First-principles data

r2SCAN with HSE06 band edges gives interstitial Mg in ScAl7N8 [Cm] (an ordered alloy, in the growth that favours it most, with chemical potentials relative to the elements of 0 eV for Mg) (remark: a lower state may be missing; not checked against measurements) a defect formation energy ΔH_D,q (q = +2, E_F = E_V) of -2.59 eV and a midgap formation energy of 2.75 eV.
PBE0-D3(BJ)/SMD//B3LYP-D4 gives F⁻-induced cleavage of the Si–O bond in a SiF3-OGe(OH)3 cluster representing the oxide of SiGe in water (microsolvated by 3 extra waters, 1 mol/L etchant, associative route) (remark: this method missed its lab check) a relative Gibbs energy of TS4 (Si-O bond breaking, 25 °C, separated reactants set to zero) of -3.9 kJ/mol and a ΔG_PC relative to isolated reactants (T = 25 °C) of -27.9 kJ/mol.
r²SCAN gives the Σ31 (7-32)[11-2] symmetric tilt grain boundary in bcc W a min. W-W interatomic distance, d_min of 2.48 angstrom.
r2SCAN+rVV10 predicts that a P atom (bonded to 3 H, and to Mo of the surface) of intact adsorbed PH3 on Mo(110) (clean surface) (areal coverage of 0.89 per square nanometer) (remark: at best metastable, as a reacted form is lower) has a minimum bond distance r_min(P–H) of 1.43 angstrom, a maximum bond distance r_max(P–H) of 1.50 angstrom, a P(adsorbate)-Mo(surface) bond distance of 2.86 angstrom and a height relative to the topmost heavy atom of the surface before adsorption of 2.9 angstrom.
r²SCAN predicts that the complex formed by a native O interstitial and Zr on the Si site (O_i–Zr_Si) in low quartz (silica) (charge -2, C1 symmetry, atom: the defect's O, with 1 Si and 1 Zr as neighbours) (remark: further local modes may be missing) has a highest local vibrational mode (LVM) frequency with only this atom allowed to move of 806 1/cm, an Einstein wavenumber along the intermediate principal axis (all other atoms fixed) of 398 1/cm and a single-atom vibrational frequency in the softest direction with all other atoms frozen of 319 1/cm.
HSE06 on r2SCAN geometries predicts that an O atom (neighbours Zn at 1.95 Å (which has 4 O), Zn at 1.98 Å (4 O), In at 2.19 Å (6 O), Zn at 2.30 Å (4 O); 2.65 Å from the defect) at interstitial H (charge -1; as H on metal; nearest metals Zn at 1.6 Å, Zn at 1.8 Å, Zn at 1.8 Å, Zn at 2.5 Å and Zn at 3.3 Å) in amorphous In-Zn-O with In:Zn = 1:3 (remark: such values missed their lab check; a learned potential made the glass; usually not the lowest form at this charge) has a ¹⁷O quadrupolar coupling constant C_Q of 4.50 MHz and an EFG tensor asymmetry of 0.77.
rev-vdW-DF2 gives solid Al2(OtBu)2(Me)2Cl2 (molecular crystal, SG P21/c, 2 f.u./primitive cell, hypothetical packing modeled on the Ga analog) a calculated density of 1.199 g/cm³ and a unique-axis cell parameter of 15.034 angstrom.
RPBE gives YRu2Si2 [I4/mmm, #139] (remark: not checked against measurements) a ρ₀λ product along a (constant mean free path approximation) of 16.4 ×10⁻¹⁶ Ω m², a c-axis ρ₀λ figure of merit in the constant-mean-free-path approximation of 9.91 ×10⁻¹⁶ Ω m² and a product of bulk resistivity and electron mean free path, averaged over current directions, with constant mean free path of 13.5 ×10⁻¹⁶ Ω m².
PBE0-D3(BJ)/SMD//B3LYP-D4 with no outer waters predicts that the aqueous conversion of [Sn(C5H7O2)(OH)3(H2O)] (distorted octahedral, singlet, ligand bound by 2 carbonyl O) to [Sn(C5H7O2)(OH)3] (trigonal bipyramidal, singlet, ligand bound by 2 carbonyl O) (balanced by liquid water; ligand, in any protonation state: acetylacetonate) (remark: not checked against measurements) has a change in standard Gibbs free energy at 25 °C of 10.8 kJ/mol.
scalar-relativistic r2SCAN gives a neutral Ar atom interacting with a neutral Fe atom in vacuum (most stable electronic state found, E = 0 for the dissociated atoms) (remark: not checked against measurements) a potential energy of interaction with the atoms 1.1 Å apart of 44.92 eV, a potential energy of interaction with the atoms 1.2 Å apart of 29.98 eV, a potential energy of interaction with the atoms 1.3 Å apart of 19.93 eV, a potential energy of interaction with the atoms 1.4 Å apart of 13.26 eV, a potential energy of interaction with the atoms 1.5 Å apart of 8.890 eV and a potential energy of interaction with the atoms 1.6 Å apart of 6.071 eV.
r2SCAN on r2SCAN+rVV10 geometries gives a substrate-free ZrO2 film 6 cation layers thick, cut parallel to the (010) plane of the monoclinic P21/c crystal (each face with 2 extra O in peroxide form per 27 Å² surface cell) (remark: not checked against measurements) a surface energy per unit area (mean of both faces, relative to the crystal and free O2 at 0 K) of 1.45 J/m2, an energy above the monoclinic bulk (space group P21/c), with O2 referenced to the free molecule at 0 K of 404.5 meV per cation, a ΔE per O added as peroxide (from bare film + O2, ΔE < 0 favourable) of 0.053 eV and a size of the vacuum-level shift from one face to the other of 0.01 eV.
ωB97M-V//ωB97X-D3(BJ) predicts that gaseous TeMeCl (name: chloro(methyl)tellurium) has a Te 5p weight in the hole orbital created by vertical ionization of 86 %, a Cl 3p weight in the hole orbital created by vertical ionization of 11 % and an RMS radius of the vertically ionized orbital of 1.7 angstrom.
LC-ωPBE-D3(BJ)/SMD//B3LYP-D4 gives the aqueous-phase F⁻ attack that cleaves the Si–N bond of the SiN_x model cluster Si(NH2)2(OH)-N(SiH3)2 (microsolvated by 3 extra waters, 1 mol/L etchant, associative route) (remark: this method missed its lab check) a relative Gibbs energy of the pre-reactive complex (25 °C, separated reactants as zero) of 18.7 kJ/mol, a G_rel of the 1st TS (forming Si–F bond, 25 °C, zero at separated reactants) of 53.8 kJ/mol, a ΔG(INT) vs. separated reactants (adduct, 25 °C) of 44.7 kJ/mol, a ΔG‡(TS2) with respect to the separated reactants for Si–N bond scission at 25 °C of 98.9 kJ/mol and a ΔG_PC relative to isolated reactants (T = 25 °C) of 18.1 kJ/mol.
r2SCAN+rVV10 predicts that a single Cu adatom at an A step (with a square microfacet), with Sb in every second site of its edge, of Cu(111) (remark: the adatom is metastable, as it's lower once it enters or rearranges the surface; the added element's arrangement is assumed) has an adsorption energy difference between the foot of the step and the terrace (step minus terrace, negative if the step is favored) of -0.534 eV.
CCSD(T)//ωB97X-D3(BJ) gives the gas-phase reaction MoOF4 + HOSiH2OSiH2OH → MoO(OSiH2OSiH2OH)F3 + HF (second reactant: a molecular model of a pair of neighbouring silanols; surface modeled: silica) (remark: not checked against measurements; the new group bends back onto the metal, which a surface may not allow) an enthalpy change from reactants to products at 298 K of -56.0 kJ/mol.
HSE06 on r2SCAN geometries (VASP) gives Pd interstitial at the (111) intrinsic stacking fault in Ge (germanium) [Fd-3m, #227] (charge state 0, relative to its most stable bulk site) (remark: not checked against measurements; the reference site may not be converged) an E_site at d = 0.0 Å from the fault center (next to 6 Ge) of -0.185 eV.